compound, system, theory, remark, C_Q(¹⁷O) [MHz]
a-InGaZnO4, "O atom (bonded to 1 Ga and 2 Zn; 2.62 Å from the defect) at an O vacancy holding one H (charge +1; as H on metal; the missing O was bonded to 1 In, 1 Ga and 2 Zn; nearest metals Zn at 2.1 Å, Ga at 2.1 Å, In at 2.1 Å, Zn at 2.3 Å and Zn at 3.3 Å)", LAK on r2SCAN geometries, such values missed their lab check; a learned potential made the glass, 4.09